Simulation summary

- polar orthorhombic Hf$_{0.5}$Zr$_{0.5}$O$_2$ doped with 6.25% Sc (cation-site basis) with both compensating (1.56%) and uncompensated (3.12%) vacancies on the O sites, zero external stress, one Hf$_{15}$Zr$_{15}$Sc$_2$O$_{61}$ SQS supercell, one domain, index 1 for the long axis and 3 for the polar axis, pointing along P relative to fluorite: HSE (remark: not checked against measurements) piezoelectric constant e33 -1.41 C/m², piezoelectric constant e31 -1.57 C/m², piezoelectric constant e32 -1.37 C/m², piezoelectric constant e15 -0.26 C/m², piezoelectric constant e24 0.54 C/m²
- polar o-phase of HfO$_2$ (Pca2₁), (001) layer strained biaxially by +3%, no domain walls, long axis as 1 and polarization direction as 3, fluorite taken as the nonpolar reference: DFT-LDA (remark: not checked against measurements) piezoelectric constant e33 -2.35 C/m², piezoelectric constant e31 -3.04 C/m², piezoelectric constant e32 -1.87 C/m², piezoelectric constant e15 -0.63 C/m², piezoelectric constant e24 0.44 C/m²
- wurtzite Al$_{0.75}$Sc$_{0.25}$N alloyed with La at 16.7% of the cation sites, (0001) film, equibiaxial strain -1%, one SQS realization (Al$_{28}$Sc$_{12}$La$_8$N$_{48}$), single polarization domain: DFT-LDA (remark: not checked against measurements) piezoelectric constant e33 1.97 C/m², piezoelectric constant e31 -0.84 C/m², piezoelectric constant e15 -0.71 C/m², piezoelectric constant e31,f of a clamped film -1.94 C/m²
- wurtzite GaN alloyed with La at 4.17% of the cation sites, σ = 0, monodomain, single SQS configuration, Ga$_{46}$La$_2$N$_{48}$: GGA-PBEsol (remark: not checked against measurements) piezoelectric constant e33 0.83 C/m², piezoelectric constant e31 -0.45 C/m², piezoelectric constant e15 -0.35 C/m², piezoelectric constant e31,f of a clamped film -0.69 C/m²